* missing O atom with N added, near the boundary of amorphous HfO$_2$ on amorphous SiO$_2$, 1.2 angstroms inside the HfO$_2$ (amorphous) from interface 1: hybrid DFT (HSE06) (remark: one site in one model; a nearby site is lower; a lower state of another sort isn't counted; a lower structure may be missing; includes a wider rearrangement of the stack; not checked against measurements) detachment energy of nitrogen as a free atom, with the charge state staying at +2 2.79 eV
* an O vacancy with added N near the interface of amorphous Al2O3 on bixbyite In2O3(001), 2.4 Å into the bixbyite In2O3 from interface 1: HISS (remark: one site in one model; the passivant doesn't stay bonded at the defect; includes a wider rearrangement of the stack; an unsure charge correction; not checked against measurements) energy gained by binding a free N atom with the Fermi level at the top of the valence band of bixbyite In$_2$O$_3$ 8.00 eV
* near-interface V_O plus N for SiO$_2$ on Si(001) (interface model 3), 0.3 Å from interface 1 on the Si side: DFT (r2SCAN) (remark: one site in one model; not checked against measurements) detachment energy of nitrogen as a free atom, with the charge state staying at 0 5.76 eV, binding energy E$_b$ with respect to a free N atom (E$_F$ at Si mid-gap, E$_b$ > 0 if bound) 5.94 eV, binding energy E$_b$ with respect to a free N atom (E$_F$ at the Si CBM, E$_b$ > 0 if bound) 6.32 eV
* missing O atom with N added, near the boundary of amorphous HfO$_2$ on amorphous In$_2$O$_3$, 1.0 angstroms inside the HfO$_2$ (amorphous) from interface 1: DFT (r2SCAN) (remark: one site in one model; a lower structure may be missing; the defect moves or rebonds away from this site; includes a wider rearrangement of the stack; not checked against measurements) dissociation energy for release of a free N atom, E$_F$ = E$_{VBM}$ of a-In$_2$O$_3$ 5.20 eV, E$_b$(N) at E$_F$ = midgap of a-In$_2$O$_3$ (vs. free N atom, E$_b$ > 0 means bound) 3.52 eV
* missing O atom with N added, near the boundary of amorphous Al$_2$O$_3$ on amorphous InGaZnO$_4$, 1.5 angstroms inside the InGaZnO$_4$ (amorphous) from interface 1: DFT (r2SCAN) (remark: one site in one model; a nearby site is lower; a lower state of another sort isn't counted; a lower structure may be missing; the defect moves or rebonds away from this site; not checked against measurements) E$_b$(N) at E$_F$ = midgap of a-InGaZnO$_4$ (vs. free N atom, E$_b$ > 0 means bound) 3.17 eV
* regular Si-Si bond with an added N atom near the SiO$_2$/Si$_{0.5}$Ge$_{0.5}$(001) interface, Si$_{0.5}$Ge$_{0.5}$ strained to Si, 1.6 Å from interface 1 on the Si$_{0.5}$Ge$_{0.5}$ side: hybrid DFT (HSE06) (remark: one site in one model; its rebonding leaves an atom further out short of a bond; not checked against measurements) detachment energy of nitrogen as a free atom, with the charge state staying at 0 5.85 eV, E$_{bind}$(N) (isolated-atom reference, exothermic positive, E$_F$ = E$_{CBM}$ of Si$_{0.5}$Ge$_{0.5}$) 6.38 eV